Relaxed structures from a DFT study of S on Sb's site at the Al core of the 30° Shockley partial in AlSb (F-43m)

They can include metastable forms and reference structures, such as a clean host or a free molecule. Learned potentials proposed many of the starting structures, and made any amorphous part.

The defect in the perfect supercell (Al288SSb287, charge -1), relaxed in r2SCAN:
576
Lattice="22.7057 -21.4071 0 22.7057 21.4071 0 0 0 17.4789" pbc="T T T"
Sb 22.703 -18.733 -0.002
Al 25.227 -17.838 0
Sb 17.658 -15.167 0.001
Sb 25.23 -15.162 0.001
Al 20.181 -14.273 0.001
Al 27.752 -14.268 0
Sb 12.613 -11.596 0
Sb 20.184 -11.596 0
Sb 27.756 -11.593 0
Al 15.136 -10.704 0.001
Al 22.707 -10.705 0.001
Sb 15.136 -8.027 0.002
Sb 22.71 -8.028 0.001
Al 10.089 -7.135 0
Al 17.66 -7.136 0.002
Al 25.234 -7.139 0.003
Sb 10.09 -4.458 0
Sb 17.66 -4.459 0.002
Sb 25.233 -4.463 0.001
Al 5.042 -3.567 0
Al 12.613 -3.565 0.001
Al 20.184 -3.569 0.002
Al 27.756 -3.574 0
Sb 5.043 -0.89 0.001
Sb 12.613 -0.889 0.001
Sb 20.183 -0.893 0.002
Sb 27.753 -0.897 0
Sb 42.881 -0.897 -0.001
Al 7.566 0.005 0
Al 15.135 0.005 0.001
Al 22.707 -0.003 0.002
Al 30.276 -0.007 0.001
Al 37.838 -0.007 -0.002
Sb 7.568 2.683 0
Sb 15.134 2.682 0.001
Sb 22.706 2.674 0.002
Sb 30.274 2.669 0
Sb 37.84 2.669 -0.001
Al 10.091 3.578 0
Al 17.659 3.57 0
Al 25.229 3.564 0.001
Al 32.796 3.564 0
Al 40.362 3.563 -0.001
Sb 17.658 6.245 0
Sb 25.228 6.241 0.001
Sb 32.796 6.241 0
Sb 10.091 6.257 -0.001
Al 20.181 7.135 0.002
Al 27.751 7.132 0.001
Al 35.318 7.134 0
Sb 20.178 9.809 -0.001
Sb 27.749 9.809 0
Al 15.129 10.707 0.004
Al 22.701 10.702 -0.001
Al 30.272 10.702 0
Sb 22.696 13.378 -0.001
Sb 30.271 13.379 0
Al 25.22 14.27 -0.001
Al 20.17 17.833 -0.001
Al 22.699 21.405 -0.001
Sb 34.05 -8.025 2.128
Al 21.441 -17.84 2.184
Sb 21.443 -15.164 2.186
Sb 29.011 -15.161 2.186
Al 16.396 -14.272 2.186
Al 23.967 -14.27 2.186
Sb 16.398 -11.596 2.185
Sb 23.971 -11.595 2.185
Sb 31.537 -11.593 2.184
Al 11.35 -10.704 2.185
Al 18.922 -10.703 2.185
Al 26.495 -10.702 2.185
Sb 11.35 -8.027 2.185
Sb 18.924 -8.027 2.187
Sb 26.511 -8.028 2.179
Al 13.873 -7.134 2.186
Al 21.449 -7.137 2.188
Al 29.05 -7.142 2.168
Al 36.574 -7.144 2.182
Sb 6.304 -4.46 2.185
Sb 13.874 -4.458 2.186
Sb 21.447 -4.461 2.186
Sb 29.024 -4.47 2.18
Sb 36.577 -4.466 2.183
Al 8.826 -3.565 2.184
Al 16.398 -3.565 2.187
Al 23.973 -3.572 2.187
Al 31.553 -3.608 2.167
Al 39.098 -3.572 2.185
Sb 1.256 -0.894 2.184
Sb 8.828 -0.888 2.185
Sb 16.396 -0.889 2.187
Sb 23.969 -0.895 2.187
Sb 31.541 -0.918 2.175
Sb 39.099 -0.896 2.184
Al 3.779 0 2.186
Al 11.351 0.006 2.185
Al 18.921 0 2.187
Al 26.494 -0.007 2.186
Al 34.057 -0.009 2.184
Al 41.621 -0.004 2.185
Sb 3.782 2.676 2.185
Sb 11.352 2.683 2.184
Sb 18.92 2.676 2.186
Sb 26.491 2.671 2.186
Sb 34.057 2.668 2.184
Sb 41.624 2.673 2.185
Al 6.305 3.571 2.185
Al 13.874 3.583 2.183
Al 21.445 3.566 2.187
Al 29.015 3.561 2.187
Al 36.578 3.564 2.183
Sb 21.443 6.242 2.187
Sb 29.013 6.238 2.186
Sb 36.58 6.242 2.185
Sb 13.869 6.262 2.174
Al 8.829 7.139 2.187
Al 16.397 7.137 2.185
Al 23.966 7.133 2.186
Al 31.534 7.133 2.186
Sb 16.395 9.812 2.184
Sb 23.964 9.81 2.185
Sb 31.534 9.81 2.186
Al 11.355 10.709 2.184
Al 18.918 10.702 2.184
Al 26.486 10.703 2.184
Sb 18.901 13.376 2.173
Sb 26.484 13.379 2.184
Al 21.427 14.265 2.182
Al 29.007 14.271 2.185
Sb 21.436 16.942 2.183
Al 23.959 17.836 2.183
Al 32.804 -7.142 4.343
Sb 22.703 -18.732 4.369
Al 25.226 -17.839 4.37
Sb 17.659 -15.164 4.371
Sb 25.227 -15.164 4.371
Al 20.181 -14.271 4.37
Al 27.75 -14.271 4.371
Sb 12.613 -11.596 4.369
Sb 20.185 -11.594 4.37
Sb 27.754 -11.596 4.371
Al 15.136 -10.704 4.37
Al 22.709 -10.703 4.37
Al 30.277 -10.705 4.371
Sb 15.136 -8.027 4.37
Sb 22.715 -8.027 4.372
Sb 30.284 -8.03 4.366
Al 10.088 -7.135 4.37
Al 17.66 -7.136 4.371
Al 25.242 -7.141 4.366
Sb 10.088 -4.458 4.37
Sb 17.662 -4.459 4.371
Sb 25.236 -4.465 4.37
Sb 32.801 -4.471 4.366
Sb 40.36 -4.464 4.369
Al 5.04 -3.569 4.37
Al 12.612 -3.565 4.37
Al 20.186 -3.569 4.372
Al 27.761 -3.577 4.368
Al 35.32 -3.573 4.371
Sb 5.042 -0.892 4.37
Sb 12.611 -0.888 4.37
Sb 20.183 -0.893 4.372
Sb 27.757 -0.9 4.369
Sb 35.319 -0.897 4.369
Sb 42.884 -0.895 4.37
Al 7.565 0.002 4.37
Al 15.134 0.006 4.372
Al 22.707 -0.003 4.373
Al 30.283 -0.017 4.364
Al 37.84 -0.003 4.369
Sb 7.567 2.678 4.37
Sb 15.132 2.682 4.369
Sb 22.706 2.673 4.372
Sb 30.276 2.662 4.369
Sb 37.841 2.674 4.369
Al 10.09 3.571 4.37
Al 17.657 3.57 4.37
Al 25.23 3.564 4.372
Al 32.797 3.561 4.369
Al 40.364 3.567 4.37
Sb 10.091 6.246 4.371
Sb 17.657 6.245 4.37
Sb 25.228 6.241 4.37
Sb 32.796 6.239 4.37
Al 12.613 7.141 4.369
Al 20.18 7.135 4.372
Al 27.75 7.134 4.37
Al 35.318 7.134 4.37
Sb 12.611 9.816 4.37
Sb 20.178 9.811 4.369
Sb 27.748 9.81 4.368
Al 15.133 10.703 4.369
Al 22.7 10.703 4.369
Al 30.271 10.702 4.37
Sb 15.13 13.377 4.367
Sb 22.696 13.379 4.367
Sb 30.27 13.379 4.37
Al 17.653 14.267 4.367
Al 25.221 14.269 4.369
Sb 25.222 16.946 4.368
Al 20.177 17.836 4.369
Al 22.701 21.405 4.37
Al 21.442 -17.839 6.554
Sb 21.443 -15.163 6.556
Sb 29.012 -15.162 6.557
Al 16.396 -14.272 6.555
Al 23.966 -14.271 6.556
Sb 16.399 -11.595 6.555
Sb 23.97 -11.595 6.556
Sb 31.539 -11.596 6.556
Al 11.35 -10.703 6.554
Al 18.922 -10.702 6.556
Al 26.495 -10.703 6.557
Sb 11.35 -8.027 6.555
Sb 18.922 -8.026 6.556
Sb 26.499 -8.028 6.557
Sb 34.057 -8.029 6.558
Al 13.874 -7.134 6.556
Al 21.448 -7.138 6.556
Al 29.025 -7.142 6.557
Al 36.578 -7.142 6.555
Sb 6.302 -4.46 6.555
Sb 13.874 -4.457 6.556
Sb 21.45 -4.462 6.556
Sb 29.018 -4.466 6.557
Sb 36.581 -4.466 6.556
Al 8.825 -3.567 6.555
Al 16.398 -3.566 6.555
Al 23.976 -3.574 6.557
Al 31.543 -3.581 6.558
Al 39.102 -3.573 6.555
Sb 1.257 -0.893 6.555
Sb 8.827 -0.89 6.556
Sb 16.397 -0.889 6.556
Sb 23.971 -0.897 6.556
Sb 31.538 -0.903 6.557
Sb 39.101 -0.895 6.555
Al 3.78 0 6.556
Al 11.35 0.003 6.556
Al 18.921 0.001 6.556
Al 26.497 -0.009 6.556
Al 34.058 -0.008 6.556
Al 41.623 -0.002 6.555
Sb 3.782 2.676 6.556
Sb 11.35 2.679 6.556
Sb 18.919 2.677 6.556
Sb 26.493 2.669 6.555
Sb 34.058 2.67 6.555
Sb 41.625 2.675 6.555
Al 6.305 3.569 6.556
Al 13.873 3.573 6.557
Al 21.444 3.566 6.556
Al 29.016 3.56 6.554
Al 36.58 3.566 6.554
Sb 13.871 6.249 6.557
Sb 21.444 6.242 6.555
Sb 29.012 6.239 6.554
Sb 36.579 6.242 6.555
Al 8.831 7.137 6.557
Al 16.396 7.136 6.556
Al 23.966 7.133 6.555
Al 31.534 7.132 6.555
Sb 16.395 9.811 6.555
Sb 23.963 9.81 6.555
Sb 31.533 9.809 6.555
Al 11.355 10.706 6.558
Al 18.918 10.702 6.555
Al 26.486 10.701 6.554
Sb 18.912 13.378 6.554
Sb 26.485 13.378 6.554
Al 21.435 14.268 6.555
Al 29.007 14.271 6.555
Sb 21.438 16.945 6.555
Al 23.961 17.837 6.554
Sb 22.703 -18.732 8.739
Al 25.226 -17.839 8.741
Sb 17.658 -15.164 8.74
Sb 25.227 -15.163 8.741
Al 20.181 -14.271 8.741
Al 27.75 -14.271 8.742
Sb 12.612 -11.596 8.739
Sb 20.186 -11.595 8.74
Sb 27.753 -11.596 8.743
Al 15.136 -10.704 8.74
Al 22.71 -10.703 8.741
Al 30.277 -10.705 8.742
Sb 15.136 -8.027 8.741
Sb 22.714 -8.027 8.74
Sb 30.284 -8.031 8.749
Al 10.088 -7.135 8.74
Al 17.66 -7.136 8.741
Al 25.241 -7.14 8.748
Sb 10.089 -4.458 8.74
Sb 17.66 -4.459 8.741
Sb 25.236 -4.465 8.744
Sb 32.801 -4.472 8.748
Sb 40.361 -4.464 8.74
Al 5.04 -3.569 8.741
Al 12.612 -3.565 8.741
Al 20.185 -3.569 8.74
Al 27.762 -3.577 8.747
Al 35.32 -3.574 8.741
Sb 5.041 -0.892 8.741
Sb 12.612 -0.888 8.742
Sb 20.183 -0.892 8.741
Sb 27.757 -0.9 8.742
Sb 35.319 -0.897 8.742
Sb 42.884 -0.894 8.74
Al 7.565 0.001 8.741
Al 15.135 0.006 8.742
Al 22.707 -0.004 8.741
Al 30.28 -0.012 8.747
Al 37.84 -0.002 8.74
Sb 7.566 2.677 8.741
Sb 15.132 2.683 8.745
Sb 22.706 2.672 8.741
Sb 30.276 2.666 8.739
Sb 37.842 2.674 8.739
Al 10.089 3.571 8.742
Al 17.657 3.57 8.741
Al 25.23 3.564 8.739
Al 32.797 3.562 8.74
Al 40.364 3.567 8.74
Sb 10.091 6.246 8.742
Sb 17.656 6.246 8.742
Sb 25.229 6.241 8.739
Sb 32.796 6.239 8.74
Al 12.613 7.14 8.745
Al 20.18 7.136 8.74
Al 27.752 7.132 8.739
Al 35.318 7.134 8.74
Sb 12.612 9.815 8.745
Sb 20.177 9.811 8.741
Sb 27.748 9.809 8.739
Al 15.134 10.703 8.742
Al 22.7 10.702 8.74
Al 30.271 10.702 8.74
Sb 15.13 13.377 8.743
Sb 22.696 13.379 8.742
Sb 30.27 13.379 8.74
Al 17.653 14.268 8.743
Al 25.22 14.268 8.739
Sb 25.222 16.945 8.739
Al 20.177 17.836 8.741
Al 22.701 21.406 8.74
Al 32.805 -7.145 8.774
Al 21.441 -17.84 10.925
Sb 21.443 -15.164 10.925
Sb 29.011 -15.161 10.927
Al 16.396 -14.272 10.926
Al 23.967 -14.27 10.927
Sb 16.398 -11.596 10.925
Sb 23.972 -11.594 10.927
Sb 31.537 -11.593 10.929
Al 11.35 -10.704 10.924
Al 18.922 -10.703 10.924
Al 26.495 -10.701 10.929
Al 34.061 -10.696 10.929
Sb 11.35 -8.027 10.925
Sb 18.925 -8.027 10.925
Sb 26.51 -8.027 10.935
Al 13.873 -7.134 10.925
Al 21.45 -7.137 10.925
Al 29.05 -7.144 10.947
Al 36.573 -7.145 10.928
Sb 6.303 -4.459 10.925
Sb 13.874 -4.458 10.925
Sb 21.448 -4.461 10.925
Sb 29.026 -4.472 10.933
Sb 36.577 -4.467 10.928
Al 8.826 -3.565 10.924
Al 16.398 -3.566 10.926
Al 23.973 -3.572 10.927
Al 31.554 -3.604 10.946
Al 39.098 -3.572 10.924
Sb 1.256 -0.894 10.925
Sb 8.828 -0.889 10.926
Sb 16.396 -0.889 10.926
Sb 23.969 -0.895 10.926
Sb 31.54 -0.915 10.932
Sb 39.099 -0.896 10.925
Al 3.779 0 10.926
Al 11.351 0.007 10.927
Al 18.922 0 10.926
Al 26.494 -0.007 10.926
Al 34.056 -0.009 10.927
Al 41.621 -0.004 10.925
Sb 3.782 2.676 10.926
Sb 11.352 2.683 10.928
Sb 18.92 2.676 10.926
Sb 26.491 2.671 10.925
Sb 34.058 2.668 10.925
Sb 41.625 2.673 10.925
Al 6.305 3.571 10.925
Al 13.873 3.584 10.929
Al 21.445 3.566 10.925
Al 29.015 3.561 10.924
Al 36.579 3.564 10.924
Sb 21.443 6.242 10.924
Sb 29.013 6.238 10.924
Sb 36.58 6.242 10.925
Sb 13.868 6.263 10.94
Al 8.829 7.14 10.926
Al 16.396 7.137 10.927
Al 23.966 7.133 10.924
Al 31.534 7.132 10.925
Sb 16.394 9.813 10.927
Sb 23.963 9.81 10.925
Sb 31.534 9.81 10.924
Al 18.917 10.703 10.926
Al 26.486 10.702 10.923
Sb 18.901 13.377 10.937
Sb 26.484 13.378 10.924
Al 21.427 14.266 10.927
Al 29.007 14.271 10.925
Sb 21.436 16.943 10.927
Al 23.959 17.836 10.925
Sb 34.049 -8.024 10.986
Sb 22.704 -18.733 13.109
Al 25.227 -17.838 13.111
Sb 17.658 -15.166 13.11
Sb 25.23 -15.162 13.111
Al 20.181 -14.273 13.11
Al 27.752 -14.268 13.113
Sb 12.613 -11.596 13.109
Sb 20.183 -11.596 13.11
Sb 27.758 -11.593 13.114
Al 15.137 -10.704 13.109
Al 22.707 -10.704 13.11
Al 30.279 -10.698 13.117
Sb 15.137 -8.027 13.109
Sb 22.71 -8.028 13.111
Sb 30.328 -8.028 13.135
Al 10.088 -7.136 13.11
Al 17.661 -7.136 13.11
Al 25.234 -7.139 13.111
Sb 10.089 -4.458 13.109
Sb 17.661 -4.459 13.11
Sb 25.232 -4.463 13.113
Sb 32.812 -4.511 13.135
Sb 40.352 -4.468 13.111
Al 5.041 -3.567 13.11
Al 12.613 -3.566 13.11
Al 20.185 -3.569 13.11
Al 27.757 -3.575 13.112
Al 35.314 -3.577 13.116
Sb 5.043 -0.89 13.111
Sb 12.612 -0.889 13.111
Sb 20.183 -0.893 13.11
Sb 27.754 -0.898 13.111
Sb 35.317 -0.902 13.112
Sb 42.88 -0.897 13.111
Al 7.566 0.006 13.111
Al 15.135 0.005 13.112
Al 22.707 -0.002 13.111
Al 30.277 -0.009 13.109
Al 37.837 -0.006 13.111
Al 45.403 -0.003 13.11
Sb 7.569 2.683 13.111
Sb 15.134 2.682 13.112
Sb 22.706 2.674 13.11
Sb 30.275 2.668 13.11
Sb 37.839 2.67 13.109
Al 10.091 3.58 13.112
Al 17.658 3.57 13.111
Al 25.229 3.565 13.109
Al 32.796 3.563 13.109
Al 40.362 3.563 13.11
Sb 17.659 6.246 13.111
Sb 25.228 6.241 13.109
Sb 32.796 6.24 13.11
Sb 10.091 6.258 13.114
Al 20.181 7.135 13.11
Al 27.751 7.133 13.109
Al 35.319 7.134 13.109
Al 12.601 7.174 13.129
Sb 20.178 9.81 13.11
Sb 27.749 9.809 13.108
Sb 12.594 9.859 13.141
Al 15.129 10.707 13.107
Al 22.701 10.702 13.11
Al 30.272 10.702 13.109
Sb 15.087 13.379 13.137
Sb 22.697 13.378 13.11
Sb 30.27 13.379 13.11
Al 17.62 14.268 13.126
Al 25.221 14.269 13.11
Sb 25.224 16.946 13.109
Al 20.171 17.833 13.111
Al 32.864 -7.183 13.239
Al 21.438 -17.843 15.293
Sb 21.442 -15.166 15.295
Sb 29.028 -15.14 15.295
Al 16.396 -14.273 15.295
Al 23.965 -14.272 15.296
Sb 16.398 -11.596 15.295
Sb 23.968 -11.596 15.295
Sb 31.581 -11.542 15.296
Al 11.351 -10.704 15.293
Al 18.921 -10.703 15.295
Al 26.493 -10.704 15.296
Al 34.072 -10.553 15.3
Sb 11.351 -8.027 15.294
Sb 18.921 -8.027 15.296
Sb 26.496 -8.03 15.296
S 34.068 -8.037 15.301
Al 36.444 -7.203 15.295
Al 13.875 -7.135 15.295
Al 21.447 -7.138 15.296
Al 29.022 -7.146 15.295
Sb 6.304 -4.46 15.294
Sb 13.875 -4.458 15.295
Sb 21.446 -4.461 15.296
Sb 29.02 -4.468 15.296
Sb 36.544 -4.525 15.295
Al 8.827 -3.565 15.294
Al 16.399 -3.566 15.295
Al 23.97 -3.572 15.297
Al 31.546 -3.576 15.295
Al 39.071 -3.609 15.293
Sb 1.258 -0.892 15.293
Sb 8.828 -0.889 15.295
Sb 16.398 -0.889 15.296
Sb 23.968 -0.895 15.296
Sb 31.537 -0.901 15.295
Sb 39.086 -0.919 15.294
Al 3.781 0.005 15.296
Al 11.351 0.005 15.295
Al 18.922 0 15.296
Al 26.493 -0.005 15.295
Al 34.057 -0.007 15.294
Al 41.609 -0.014 15.296
Sb 3.789 2.682 15.296
Sb 11.351 2.681 15.295
Sb 18.921 2.676 15.295
Sb 26.491 2.672 15.295
Sb 34.057 2.671 15.294
Sb 41.621 2.665 15.294
Al 6.311 3.586 15.294
Al 13.873 3.579 15.296
Al 21.445 3.566 15.295
Al 29.015 3.563 15.294
Al 36.579 3.564 15.294
Sb 21.444 6.242 15.295
Sb 29.012 6.24 15.294
Sb 36.579 6.241 15.294
Sb 13.87 6.258 15.296
Al 16.396 7.139 15.295
Al 23.967 7.132 15.295
Al 31.534 7.133 15.294
Al 8.854 7.178 15.297
Sb 16.391 9.814 15.295
Sb 23.965 9.809 15.294
Sb 31.534 9.81 15.294
Al 18.915 10.701 15.294
Al 26.488 10.7 15.293
Sb 18.904 13.377 15.294
Sb 26.485 13.377 15.294
Al 21.43 14.268 15.294
Al 29.007 14.271 15.294
Sb 21.437 16.944 15.294
Al 23.96 17.839 15.293
Al 32.86 -7.189 17.358
Al 30.278 -10.7 17.475
Sb 30.324 -8.028 17.457
Sb 32.813 -4.515 17.455
Sb 40.351 -4.467 17.476
Al 35.315 -3.578 17.474
Sb 35.317 -0.903 17.477
Al 12.601 7.17 17.465
Sb 12.596 9.855 17.455
Sb 15.088 13.379 17.452
Al 17.622 14.269 17.463
Sb 25.224 16.947 17.477
